Ag3Zn6GaB2O12 (space group I222, #23)
functional: DFT-r2SCAN
energy of mixing from AgZn2BO4 and AgZn2GaO4 in the I-42m structure: 9.303 meV/atom